| Crystal | Space group | Theory | Mean Bader basin volume (Y) [Å³] | Mean Bader basin volume (Au) [Å³] | Mean Bader basin volume (Ga) [Å³] |
|---|---|---|---|---|---|
| intermetallic Y2AuGa2 | C2/m, #12 | r²SCAN | 16.8 | 27.9 | 24.1 |